compound	symmetry	theory	remark	energy of mixing from InSe and GaSe in the Fm-3m structure [meV/atom]
ordered In0.5Ga0.5Se	P4/mmm	HSE	doubtful	8.602
InGa3Se4	Pm-3m	GGA-PBEsol	doubtful	18.05